{"compound": "MgIrAl2", "space_group": "Fm-3m", "system": "neutral point defect Ir(Al), 32-atom cell", "method": "PBE", "mean outward shift of the defect site's first shell of neighbours [Å]": 0.009, "largest shift of a host atom [Å]": 0.366}
{"compound": "TiVCN", "space_group": "R3m", "system": "neutral point defect v(C), 28-atom cell", "method": "PBE", "mean outward shift of the defect site's first shell of neighbours [Å]": 0.146, "largest shift of a host atom [Å]": 0.168}
{"compound": "ZrSi4GeN8", "space_group": "I-4", "system": "neutral point defect Ge(Si), 28-atom cell", "method": "r2SCAN", "mean outward shift of the defect site's first shell of neighbours [Å]": 0.096, "largest shift of a host atom [Å]": 0.134}
{"compound": "Al2PAs", "space_group": "Cm", "system": "neutral point defect V(P) (site 1 of 3), 36-atom cell", "method": "r2SCAN", "mean outward shift of the defect site's first shell of neighbours [Å]": -0.159, "largest shift of a host atom [Å]": 0.410}
{"compound": "CdMnSe2", "space_group": "Cm", "system": "neutral point defect V(Mn), 32-atom cell", "method": "r2SCAN", "mean outward shift of the defect site's first shell of neighbours [Å]": 0.045, "largest shift of a host atom [Å]": 0.238}
{"compound": "YbMg2Bi2", "space_group": "P-3m1", "system": "neutral point defect V(Mg), under -1.2% of biaxial strain in the (0001) plane, 30-atom cell", "method": "PBE", "mean outward shift of the defect site's first shell of neighbours [Å]": -0.106, "largest shift of a host atom [Å]": 0.179}
{"compound": "CdHgZnSe3", "space_group": "Imm2", "system": "neutral Zn vacancy, 30-atom cell", "method": "PBEsol", "mean outward shift of the defect site's first shell of neighbours [Å]": -0.093, "largest shift of a host atom [Å]": 0.119}
{"compound": "In4PAs3", "space_group": "R3m", "system": "neutral P-on-As antisite (site 1 of 3), 32-atom cell", "method": "PBE", "mean outward shift of the defect site's first shell of neighbours [Å]": -0.058, "largest shift of a host atom [Å]": 0.076}
{"compound": "Si3GeSn2", "space_group": "P1", "system": "neutral point defect Sn(Si) (site 4 of 6), 24-atom cell", "method": "PBEsol", "mean outward shift of the defect site's first shell of neighbours [Å]": 0.151, "largest shift of a host atom [Å]": 0.192}
{"compound": "chalcopyrite CuGaSe2", "space_group": "I-42d", "system": "neutral Cu vacancy, 32-atom cell", "method": "LDA", "mean outward shift of the defect site's first shell of neighbours [Å]": -0.141, "largest shift of a host atom [Å]": 0.146}
{"compound": "WMoN2", "space_group": "P3m1", "system": "neutral point defect V(N) (site 2 of 4), 32-atom cell", "method": "PBE", "mean outward shift of the defect site's first shell of neighbours [Å]": -0.020, "largest shift of a host atom [Å]": 0.077}
{"compound": "InAl2N3", "space_group": "Cmc2_1", "system": "neutral point defect V(Al) (site 1 of 2), 24-atom cell", "method": "r2SCAN", "mean outward shift of the defect site's first shell of neighbours [Å]": 0.242, "largest shift of a host atom [Å]": 0.269}